First-principles data

SZO [Pnma] / r2SCAN+rVV10 / G 90 GPa / Young's modulus 229 GPa [measured: Young's modulus 170 GPa (perovskite)]
Au2Pd5Sb [I4/mmm] / DFT (r2SCAN) / G 39 GPa / Young's modulus 107 GPa
kesterite-type CCdTS / r2SCAN+rVV10 / G 25 GPa / Young's modulus 68 GPa
BaPd2Ga [Pmmn] / DFT (r2SCAN) / G 19 GPa / Young's modulus 51 GPa
aluminum diboride [P6/mmm] / r2SCAN+rVV10 / G 128 GPa / Young's modulus 315 GPa [measured: Young's modulus 500 GPa (single crystal, platelets, tensile, in platelet plane)]
Al2HoSi2 [P-3m1] / DFT (r2SCAN) / G 47 GPa / Young's modulus 120 GPa
Cr6CN2 [P-31m] / DFT (r2SCAN) / G 131 GPa / Young's modulus 312 GPa
NbPd23Sr8O32 [Imm2] / DFT (r2SCAN) / G 65 GPa / Young's modulus 173 GPa
AlOs2Ho2 [Immm] / DFT (r2SCAN) / G 40 GPa / Young's modulus 109 GPa
PdAg2Sn4 [C2/m] / r2SCAN+rVV10 / G 18 GPa / Young's modulus 49 GPa
Ca3Ag2Cl8 [C2/m] / DFT (r2SCAN) / G 8 GPa / Young's modulus 21 GPa
NaRhBi [P4/nmm] / DFT (r2SCAN) / G 15 GPa / Young's modulus 40 GPa